Computed values

1. ScInS2 (space group #194), -3% (0001) biaxial strain: N12 volume 20.5 Å³/atom
2. TaNb3BiN3 (space group #8): PBEsol calculated band gap 0.00 eV
3. Hf2WN3 (space group #139): PBEsol in-plane ρ0 × λ (⊥ c) 4.974 10⁻¹⁶ Ω m², ρ0λ along c 21.58 10⁻¹⁶ Ω m², Poisson's ratio νH in the Hill approximation 0.328, vL (polycrystal) 5.551 km s⁻¹, vt (polycrystal) 2.808 km s⁻¹, elastic-constant Debye temperature TD 422.1 K
4. V3P (space group #223): SevenNet-0 (machine-learned potential) lowest zone-center optical phonon frequency (negative if imaginary) 138.6 1/cm